With scalar-relativistic Hartree-Fock, we obtain for an isolated pair of neutral Na and Mo atoms (lowest electronic state found, head-on collision, by centre-of-mass energy) (remark: not checked against measurements) a minimum internuclear distance at a collision energy of 1000 eV of 0.4898 angstrom and a minimum internuclear distance at a collision energy of 3000 eV of 0.3202 angstrom.
Calculations on a two-atom system of uncharged Se and Pb in free space (lowest-energy state found, zero impact parameter, as a function of c.m. collision energy) with scalar-relativistic PBE0 (remark: not checked against measurements) yield a minimum internuclear distance at a collision energy of 300 eV of 0.953 angstrom, a minimum internuclear distance at a collision energy of 1000 eV of 0.707 angstrom and a minimum internuclear distance at a collision energy of 3000 eV of 0.516 angstrom.
With scalar-relativistic MP2, we obtain for a two-atom system of uncharged C and I in free space (lowest-energy state found, zero impact parameter, as a function of c.m. collision energy) (remark: not checked against measurements) a minimum internuclear distance at a collision energy of 1000 eV of 0.4373 angstrom and a minimum internuclear distance at a collision energy of 3000 eV of 0.2762 angstrom.
Calculations on a two-atom system of uncharged B and Zn in free space (lowest-energy state found, zero impact parameter, as a function of c.m. collision energy) with scalar-relativistic LDA (remark: not checked against measurements) yield a minimum internuclear distance at a collision energy of 1000 eV of 0.3267 angstrom and a minimum internuclear distance at a collision energy of 3000 eV of 0.2005 angstrom.